DFT results

[DFT-HSE06] H-type La2Si2O7: calculated energy gap = 6.8 eV
[DFT-r2SCAN] Al9Pd2La3 [Imm2, no. 44]: magnetic moment per atom = 0.0 μB per atom
[DFT-r2SCAN] Ga3Cu7La2 [P2/m, no. 10]: mean atomic volume = 16 Å³ per atom
[r2SCAN+rVV10] ScRhTe [F-43m], (100) surface: surface formation energy = 1.4 J/m²
[the study of a defect (r2SCAN, against HSE06's band edges)] ZnCd5O6 [C2/m, no. 12], H interstitial defect: defect formation enthalpy at mid-gap EF under the growth conditions most favourable to the defect = -0.34 eV
[r2SCAN+rVV10] chalcopyrite CuBSe2 [I-42d, no. 122]: mean atomic volume = 17 Å³ per atom
[DFT-r2SCAN] columbite Nb2CdO6: ρ = 5.84 g/cm^3, decomposition energy (negative if stable) = -46 meV per atom, cohesive energy (E_coh) = 6.05 eV/atom; vs experimental value: density 5.93 g/cm³ (single crystal, 290 K)
[DFT-r2SCAN] Ru3Te8 [R-3]: magnetic moment per atom = 0.0 μB per atom
[r2SCAN+rVV10] W17MnSe36 [Amm2, no. 38]: ρ = 8.97 g/cm^3, decomposition energy (negative if stable) = 30 meV per atom, cohesive energy (E_coh) = 5.10 eV/atom
[DFT-r2SCAN] Ag8Zn3Sc4ZrF28 [P1]: mean atomic volume = 14 Å³ per atom
[DFT-r2SCAN] B2 RhFe [Pm-3m, no. 221]: ρ = 9.84 g/cm^3, decomposition energy (negative if stable) = -32 meV per atom, cohesive energy (E_coh) = 5.29 eV/atom, Fermi-level density of states = 0.86 per eV per atom
[DFT-r2SCAN] Mo5Ta4Hf [P4/mmm, no. 123]: bulk modulus = 219 GPa
[r2SCAN+rVV10] BiLa5As4 [R-3m, no. 166]: bulk modulus = 67 GPa
[DFT-r2SCAN] Zn3As2O6 [Pbam, no. 55]: ρ = 4.26 g/cm^3, decomposition energy (negative if stable) = -28 meV per atom, cohesive energy (E_coh) = 3.99 eV/atom; vs experimental value: density 4.27 g/cm³ (reinerite, specific gravity)
[DFT-r2SCAN] Ag2O3 [Fdd2, no. 43] (remark: no self-trapped carrier was found): EST(h⁺) = 0.00 eV
[r2SCAN+U+rVV10] FeMnBiSrO6 [R3, no. 146]: magnetic moment per atom = 0.8 μB per atom